KAsF6 [C2/m] by r2SCAN+D4 => electron effective mass m* 0.88 mₑ
monoclinic HfZrH4S4 [#12] by BEEF-vdW (remark: doubtful) => electron effective mass m* 0.70 mₑ
Sn2NiF6 [P-3] by r²SCAN => electron effective mass m* 2.12 mₑ
rhombohedral neptunyl(VI) fluoride [#166], ultrathin sheet, 3 layers by HSE06+D3(BJ) (remark: doubtful) => electron effective mass m* 6.76 mₑ
Rb2MgFeH6 [P-3m1] by LDA => electron effective mass m* 1.54 mₑ
monoclinic Cd2HgZn2S5 (cadmium mercury zinc sulfide) [#8] by PBEsol => electron effective mass m* 0.11 mₑ
rhombohedral Mg2Zn3Se2Te3 [#160] by PBEsol => electron effective mass m* 0.12 mₑ
tetragonal Nb-Ir-Ga-Bi compound Nb2Ir2GaBi [#122] by PBEsol (remark: doubtful) => electron effective mass m* 0.24 mₑ
monoclinic NaLi3NpO5 (sodium lithium neptunium oxide) [#8] by HISS (remark: doubtful) => electron effective mass m* 3.94 mₑ
monoclinic Sb2SSeTe [#12], ultrathin sheet, 1 layer by rVV10 => electron effective mass m* 0.12 mₑ
Cs2CdGeS4 [I-4] by PBEsol => electron effective mass m* 0.41 mₑ
rhombohedral Ag6Te2Se6BrCl [#160] by PBEsol => electron effective mass m* 0.19 mₑ